Calculated properties

r²SCAN run on Ca3Zn4Si4 (space group Immm) finished: reflectivity for light of wavelength 450 nm = 56 %, reflectivity for light of wavelength 550 nm = 55 %, reflectivity for light of wavelength 633 nm = 52 %, reflectivity for light of wavelength 650 nm = 52 %
r²SCAN run on ZrCuAl2 (space group R-3m) finished: plasma frequency = 3.20 eV, √⟨v_F²⟩ = 5.07 ×10⁵ m/s, ρλ = 26.0 ×10⁻¹⁶ Ω m², ħω_p,min = 2.75 eV, highest plasma frequency ωp in any direction = 3.40 eV, ρλ along the most favorable axis = 23.3 ×10⁻¹⁶ Ω m²
r²SCAN run on Zn9Ga2Al (space group P4/mmm) (remark: elastically unstable) finished: theoretical density = 6.97 g/cm3
HSE run on C8H13NO6 (space group P21) finished: calculated energy band gap = 4.34 eV
r²SCAN run on lutetium orthotantalate (LuTaO4) (space group P21/c) finished: Lu 5d orbital occupancy per atom = 1.1, band center ε_5d − E_VBM of occupied Lu states = -2.74 eV, Lu 4f orbital occupancy per atom = 14, band center ε_4f − E_VBM of occupied Lu states = -1.52 eV, Ta 5d orbital occupancy per atom = 2.3, band center ε_5d − E_VBM of occupied Ta states = -3.73 eV
r²SCAN run on γ-CuTi-type TiAg finished: resistivity × MFP, worst axis = 21.0 ×10⁻¹⁶ Ω m²
r2SCAN+rVV10 shifted to the HSE06 gap run on Y(SH)2I (space group P21/m) finished: refractive index at 589 nm in a direction 22° from the a axis = 2.18, nb(589 nm) = 2.30, principal index of refraction at λ = 589 nm with vibration direction 10° from c = 2.33
r²SCAN run on Lu2FeAl4Ge2 (space group I4/mmm) finished: resistivity × MFP, worst axis = 28.4 ×10⁻¹⁶ Ω m²
r²SCAN run on Cs2Sr(SeO3)2 (space group R-3m) finished: heat of formation = -1.80 eV per atom
r²SCAN run on ScMo2AlC2 (space group P63/mmc) finished: electric field gradient Vzz at Sc = 0.73 ×10²¹ V/m², asymmetry parameter η of the Sc EFG tensor = 0.00, absolute value of the nuclear quadrupole coupling constant of scandium = 3.87 MHz, frequency of the uppermost Sc NQR line = 0.829 MHz, electric field gradient Vzz at Mo = 0.52 ×10²¹ V/m², asymmetry parameter η of the Mo EFG tensor = 0.00
r2SCAN+U+rVV10 run on Mn2VO9 (space group P21) finished: atomic volume = 13.5 A^3/atom
r2SCAN+rVV10 run on C10H18N4O3 (space group Cmcm) finished: electron effective mass along a = 2.1 m0, electron effective mass along the b axis = 7.4 m0
r²SCAN run on Sr3PdAg3 (space group C2/m) finished: plasma frequency = 3.48 eV, √⟨v_F²⟩ = 5.57 ×10⁵ m/s, ρλ = 24.5 ×10⁻¹⁶ Ω m², ħω_p,min = 3.02 eV, highest plasma frequency ωp in any direction = 4.12 eV, ρλ along the most favorable axis = 19.0 ×10⁻¹⁶ Ω m²
r²SCAN run on CrRu3 (space group Imm2) finished: bulk modulus B0 = 264 GPa
r²SCAN run on Zr2Sb (space group I4/mmm) finished: G-modulus = 35.4 GPa, Young's modulus E = 96.1 GPa, Poisson's coefficient ν = 0.36, theoretical density = 7.42 g/cm3, incompressibility K = 113 GPa, universal anisotropy factor AU = 1.7
r²SCAN run on MgRhCuSn (space group F-43m) finished: elastic stiffness C11 = 146 GPa, elastic stiffness C12 = 120 GPa, elastic stiffness C44 = 76.0 GPa